{"formula": "Ca2MgH6", "sg": "P-3m1, No. 164", "xc": "DSH", "computed band gap [eV]": 3.58}
{"formula": "Mg2Bi2O7", "sg": "C2/m, No. 12", "xc": "HSEsol", "computed band gap [eV]": 2.21}